We ran r²SCAN+rVV10 on amorphous germanium-antimony-tellurium-selenium (27 at.% Ge, 28 at.% Sb, 6 at.% Te and 39 at.% Se) (remark: a learned potential made the glass) and found that its gravimetric density is 5.183 g/cm3, its Young's modulus (Y) is 25.6 GPa, its mean coordination number (MCN) is 2.88, its average distance between bonded atoms is 2.612 Å and its formation energy per atom is -0.0658 eV/atom.
When amorphous Sn$_{23.1}$Zn$_{15.4}$O$_{61.5}$ is calculated with r²SCAN+rVV10 (remark: a learned potential made the glass), the gravimetric density is 6.378 g/cm3, the Young's modulus (Y) is 119 GPa, the average coordination number of the cations is 5.36, the average distance between bonded atoms is 2.050 Å and the formation energy per atom is -1.70 eV/atom.
When amorphous Hf61Al27Zr12 oxide is calculated with r²SCAN+rVV10 (remark: a learned potential made the glass), the gravimetric density is 7.756 g/cm3, the Young's modulus (Y) is 155 GPa, the average coordination number of the cations is 6.04, the average distance between bonded atoms is 2.054 Å and the formation energy per atom is -3.59 eV/atom.
We ran r²SCAN+rVV10 on amorphous Hf$_{19.6}$La$_{8.4}$Nb$_{5.7}$O$_{66.2}$ (remark: a learned potential made the glass) and found that its gravimetric density is 7.690 g/cm3, its Young's modulus (Y) is 118 GPa, its average coordination number of the cations is 6.46, its average distance between bonded atoms is 2.206 Å and its formation energy per atom is -3.60 eV/atom.
We ran DFT-r2SCAN on amorphous Co53B34Fe13 (remark: a learned potential made the glass) and found that its gravimetric density is 7.773 g/cm3, its mean coordination number (MCN) is 11.8, its average distance between bonded atoms is 2.334 Å and its formation energy per atom is -0.0412 eV/atom.
We ran r²SCAN+rVV10 on amorphous germanium-selenium (17 at.% Ge and 83 at.% Se) (remark: a learned potential made the glass) and found that its gravimetric density is 4.158 g/cm3, its Young's modulus (Y) is 11.9 GPa, its mean coordination number (MCN) is 2.34, its average distance between bonded atoms is 2.371 Å and its formation energy per atom is -0.0684 eV/atom.
When amorphous Sn$_{15.8}$Ge$_{9.1}$In$_{6.3}$Ga$_{3.9}$O$_{65}$ is calculated with r²SCAN+rVV10 (remark: a learned potential made the glass), the gravimetric density is 6.042 g/cm3, the Young's modulus (Y) is 116 GPa, the average coordination number of the cations is 5.45, the average distance between bonded atoms is 2.011 Å and the formation energy per atom is -1.76 eV/atom.
We ran r²SCAN+rVV10 on amorphous indium-silicon-tellurium-selenium (5 at.% In, 21 at.% Si, 52 at.% Te and 22 at.% Se) (remark: a learned potential made the glass) and found that its gravimetric density is 4.513 g/cm3, its Young's modulus (Y) is 14.9 GPa, its mean coordination number (MCN) is 2.59, its average distance between bonded atoms is 2.551 Å and its formation energy per atom is -0.130 eV/atom.
We ran r²SCAN+rVV10 on amorphous Ge$_{11}$In$_{10.6}$Sn$_{10.6}$Zn$_{4.4}$O$_{63.4}$ (remark: a learned potential made the glass) and found that its gravimetric density is 5.888 g/cm3, its Young's modulus (Y) is 101 GPa, its average coordination number of the cations is 5.23, its average distance between bonded atoms is 2.019 Å and its formation energy per atom is -1.74 eV/atom.
When amorphous Ti$_{16.9}$Si$_{10.1}$Hf$_{4.4}$Al$_{2.4}$O$_{66.3}$ is calculated with r²SCAN+rVV10 (remark: a learned potential made the glass), the gravimetric density is 3.978 g/cm3, the Young's modulus (Y) is 92.8 GPa, the average coordination number of the cations is 4.95, the average distance between bonded atoms is 1.864 Å and the formation energy per atom is -3.21 eV/atom.
When amorphous iron-tungsten-phosphorus (64 at.% Fe, 15 at.% W and 21 at.% P) is calculated with DFT-r2SCAN (remark: a learned potential made the glass), the gravimetric density is 9.341 g/cm3, the mean coordination number (MCN) is 12.0, the average distance between bonded atoms is 2.596 Å and the formation energy per atom is -0.0155 eV/atom.
We ran r²SCAN+rVV10 on amorphous Si$_{20.8}$B$_{11.5}$Al$_{3.6}$O$_{64.2}$ (remark: a learned potential made the glass) and found that its gravimetric density is 2.166 g/cm3, its Young's modulus (Y) is 50.3 GPa, its average coordination number of the cations is 3.67, its average distance between bonded atoms is 1.566 Å and its formation energy per atom is -2.83 eV/atom.
When amorphous Sn$_{24}$Zn$_{14.1}$O$_{62}$ is calculated with r²SCAN+rVV10 (remark: a learned potential made the glass), the gravimetric density is 6.304 g/cm3, the Young's modulus (Y) is 117 GPa, the average coordination number of the cations is 5.36, the average distance between bonded atoms is 2.049 Å and the formation energy per atom is -1.71 eV/atom.
We ran DFT-r2SCAN on amorphous nickel-tantalum-nitrogen (52 at.% Ni, 17 at.% Ta and 31 at.% N) (remark: a learned potential made the glass) and found that its gravimetric density is 9.757 g/cm3, its mean coordination number (MCN) is 8.98, its average distance between bonded atoms is 2.409 Å and its formation energy per atom is -0.269 eV/atom.
When amorphous Zr25Zn14Hf6Te55 oxide is calculated with r²SCAN+rVV10 (remark: a learned potential made the glass), the gravimetric density is 5.563 g/cm3, the Young's modulus (Y) is 59.5 GPa, the average coordination number of the cations is 4.75, the average distance between bonded atoms is 2.026 Å and the formation energy per atom is -1.98 eV/atom.
We ran r²SCAN+rVV10 on amorphous Si38Ba35B27 oxide (remark: a learned potential made the glass) and found that its gravimetric density is 3.806 g/cm3, its Young's modulus (Y) is 46.4 GPa, its average coordination number of the cations is 5.14, its average distance between bonded atoms is 2.227 Å and its formation energy per atom is -3.03 eV/atom.
When amorphous Y$_{15.6}$Zr$_{11.8}$Ta$_{7.3}$O$_{65.3}$ is calculated with r²SCAN+rVV10 (remark: a learned potential made the glass), the gravimetric density is 6.145 g/cm3, the Young's modulus (Y) is 127 GPa, the average coordination number of the cations is 6.53, the average distance between bonded atoms is 2.192 Å and the formation energy per atom is -3.64 eV/atom.
When amorphous W41N33Al13Ir13 is calculated with DFT-r2SCAN (remark: a learned potential made the glass), the gravimetric density is 13.45 g/cm3, the mean coordination number (MCN) is 8.71, the average distance between bonded atoms is 2.589 Å and the formation energy per atom is -0.185 eV/atom.
When amorphous iron-boron-phosphorus (79 at.% Fe, 14 at.% B and 7 at.% P) is calculated with DFT-r2SCAN (remark: a learned potential made the glass), the gravimetric density is 7.237 g/cm3, the mean coordination number (MCN) is 12.2, the average distance between bonded atoms is 2.500 Å and the formation energy per atom is -0.0184 eV/atom.
When amorphous Zn70Sn30 oxide is calculated with r²SCAN+rVV10 (remark: a learned potential made the glass), the gravimetric density is 6.049 g/cm3, the Young's modulus (Y) is 108 GPa, the average coordination number of the cations is 4.76, the average distance between bonded atoms is 2.022 Å and the formation energy per atom is -1.64 eV/atom.
When amorphous silver-germanium-tellurium (7 at.% Ag, 18 at.% Ge and 75 at.% Te) is calculated with r²SCAN+rVV10 (remark: a learned potential made the glass), the gravimetric density is 5.890 g/cm3, the Young's modulus (Y) is 23.5 GPa, the mean coordination number (MCN) is 2.94, the average distance between bonded atoms is 2.799 Å and the formation energy per atom is 0.0731 eV/atom.
We ran r²SCAN+rVV10 on amorphous Zr$_{23.7}$Si$_{6.8}$Al$_{3.4}$O$_{66.1}$ (remark: a learned potential made the glass) and found that its gravimetric density is 4.714 g/cm3, its Young's modulus (Y) is 116 GPa, its average coordination number of the cations is 5.75, its average distance between bonded atoms is 2.040 Å and its formation energy per atom is -3.47 eV/atom.
When amorphous Al$_{20.6}$Hf$_{14.3}$Ti$_{1.8}$O$_{63.2}$ is calculated with r²SCAN+rVV10 (remark: a learned potential made the glass), the gravimetric density is 6.114 g/cm3, the Young's modulus (Y) is 152 GPa, the average coordination number of the cations is 5.35, the average distance between bonded atoms is 1.954 Å and the formation energy per atom is -3.43 eV/atom.
We ran r²SCAN+rVV10 on amorphous arsenic-tellurium-selenium (17 at.% As, 51 at.% Te and 32 at.% Se) (remark: a learned potential made the glass) and found that its gravimetric density is 5.180 g/cm3, its Young's modulus (Y) is 17.2 GPa, its mean coordination number (MCN) is 2.31, its average distance between bonded atoms is 2.629 Å and its formation energy per atom is 0.0713 eV/atom.